DFT results

r²SCAN run on monoclinic Ag₂CaBr₄ (C2/m) finished: Debye temperature from elastic constants = 130.7 K
rev-vdW-DF2 run on cubic selenium(IV) oxide (SeO₂) (Fm3̄m) finished: Debye temperature from elastic constants = 477.9 K